rutile TiO2 with 1 Y for Ti and 1 Cl for O in 8 formula units, lowest arrangement found, stress-free, space group Cm | r2SCAN+rVV10 (remark: not checked against measurements; its symmetry isn't settled) | share of O in the valence band edge: 0.95 | share of Ti in the conduction band edge: 0.94 | share of O in the conduction band edge: 0.06
anatase cell of 8 TiO₂ units in which aluminum replaces 2 of the titanium atoms and 1 oxygen atom is missing, most stable of the configurations tested, unstressed P1̄ structure | r2SCAN+rVV10 (remark: not checked against measurements; the anatase cell is partly reconstructed; a lower form of the anatase cell exists) | share of O in the valence band edge: 0.95 | share of Ti in the conduction band edge: 0.97
Sr₅Ti₄O₁₃ in the Ruddlesden-Popper structure, (001) film at -0.5% biaxial strain, space group Ccce | r2SCAN+rVV10 (remark: not checked against measurements) | share of O in the valence band edge: 0.98 | share of Ti in the conduction band edge: 0.95
TiO₂ anatase, coherently strained (112) film, biaxial ε∥ = +1%, C2/c symmetry | r2SCAN+rVV10 (remark: not checked against measurements) | share of O in the valence band edge: 0.98 | share of Ti in the conduction band edge: 0.98